Simulation summary

PtAgCu6 in P4/mmm, #123 | rev-vdW-DF2 | near-Fermi-level density of states (DOS, window half-width ≈ 0.4 eV) 0.291 states/eV per atom
Hf3NbC2Si2 in P3m1, #156, Hf(Nb)^× defect, 32 atoms per supercell | DFT (r2SCAN) | near-Fermi-level density of states (DOS, window half-width ≈ 0.4 eV) 0.369 states/eV per atom
Sc8AgGa2 in C2/m, #12 | DFT (LDA) | near-Fermi-level density of states (DOS, window half-width ≈ 0.4 eV) 1.285 states/eV per atom
IrCo2Ga in F-43m, #216 | optPBE-vdW | near-Fermi-level density of states (DOS, window half-width ≈ 0.4 eV) 1.044 states/eV per atom | spin polarisation of the electronic states near the Fermi level -58.22 % | largest on-site spin moment 1.612 μ_B
NiSi2 in I4/mmm, Al substituting for Ni, under -0.75% of biaxial strain in the (001) plane, 1 in 8 | WC | near-Fermi-level density of states (DOS, window half-width ≈ 0.4 eV) 0.307 states/eV per atom
PtCu6Zn in P-6m2, #187 | DFT (PBEsol) | near-Fermi-level density of states (DOS, window half-width ≈ 0.4 eV) 0.349 states/eV per atom
trigonal BaSi2 in P-3m1, W substituting for Ba, 1 in 9 | hybrid DFT (HSE06) | near-Fermi-level density of states (DOS, window half-width ≈ 0.4 eV) 0.357 states/eV per atom
Au3In3Sn in R-3, #148 | DFT (PBEsol) | near-Fermi-level density of states (DOS, window half-width ≈ 0.4 eV) 0.394 states/eV per atom | elastic stiffness coefficient c11 67.00 GPa | elastic stiffness coefficient c12 75.04 GPa | elastic stiffness coefficient c13 46.92 GPa | elastic stiffness coefficient c33 57.77 GPa | elastic stiffness coefficient c44 8.67 GPa
Ti3NbC2N2 in Pm, Ta substituting for Nb (next to 4 C and 2 N), 1 in 4 | SCAN+rVV10 | near-Fermi-level density of states (DOS, window half-width ≈ 0.4 eV) 0.342 states/eV per atom
ordered Mg0.5Zn0.5Ag in Fm-3m, #225, Li(Mg) defect, 1 of 8 replaced | SOGGA | near-Fermi-level density of states (DOS, window half-width ≈ 0.4 eV) 0.279 states/eV per atom
Ti2AlC MAX phase in P63/mmc, #194, Zn(Ti) defect, 1 of 16 replaced | DFT (PBEsol) | near-Fermi-level density of states (DOS, window half-width ≈ 0.4 eV) 0.472 states/eV per atom
Sc3C2Sb in P63/mmc, #194 | MS-B86bl (remark: doubtful: the average over energy may be far from the value at the Fermi level itself, and can even change the other way) | near-Fermi-level density of states (DOS, window half-width ≈ 0.4 eV) 0.519 states/eV per atom
Ag2TcI6 in R-3, #148, v(Ag)^× defect, 36 atoms per supercell | r2SCAN+rVV10 | near-Fermi-level density of states (DOS, window half-width ≈ 0.4 eV) 0.878 states/eV per atom
B2 TiRu in Pm-3m, Na substituting for Ti, 6.25% Na | DFT (PBEsol) | near-Fermi-level density of states (DOS, window half-width ≈ 0.4 eV) 0.326 states/eV per atom
Cu4Ge in P4/nbm, #125 | LDA (VWN) | near-Fermi-level density of states (DOS, window half-width ≈ 0.4 eV) 0.273 states/eV per atom
layered perovskite Sr2RuO4 in I4/mmm, Bi substituting for Ru, 1 in 5 | r2SCAN+rVV10 | near-Fermi-level density of states (DOS, window half-width ≈ 0.4 eV) 0.368 states/eV per atom
MgScCu2Ga2 in P-3m1, Ag substituting for Cu, 1 in 12 | hybrid DFT (HSE06) | near-Fermi-level density of states (DOS, window half-width ≈ 0.4 eV) 0.340 states/eV per atom
K2AuBr4 in P4/mmm, neutral Br vacancy, 28-atom cell | r2SCAN+D3(BJ) | near-Fermi-level density of states (DOS, window half-width ≈ 0.4 eV) 0.260 states/eV per atom
MgTaRu2 in Fm-3m | DFT (PBEsol) | near-Fermi-level density of states (DOS, window half-width ≈ 0.4 eV) 0.725 states/eV per atom
BaRu2BP in I4mm, #107 | HSEsol | near-Fermi-level density of states (DOS, window half-width ≈ 0.4 eV) 0.196 states/eV per atom
ZrTiPd6 in P63/mmc | rev-vdW-DF2 | near-Fermi-level density of states (DOS, window half-width ≈ 0.4 eV) 0.379 states/eV per atom
Ba2Fe2OSe2F2 in I4/mmm, #139, Fe(i)^× defect, 36 atoms per supercell | DFT (LDA) | near-Fermi-level density of states (DOS, window half-width ≈ 0.4 eV) 0.536 states/eV per atom | spin polarisation of the electronic states near the Fermi level -85.25 % | total spin moment m_s of the cell 34 μ_B | largest on-site spin moment 3.369 μ_B
PdAgS4 in P2/c | DFT (PBEsol) | near-Fermi-level density of states (DOS, window half-width ≈ 0.4 eV) 0.502 states/eV per atom
MgFeBi2O6 in R3, Sn substituting for Bi (site 2 of 2), 1 in 8 | r2SCAN+rVV10 | near-Fermi-level density of states (DOS, window half-width ≈ 0.4 eV) 0.047 states/eV per atom | spin polarisation of the electronic states near the Fermi level 79.51 % | total spin moment m_s of the cell 17 μ_B | largest on-site spin moment 4.002 μ_B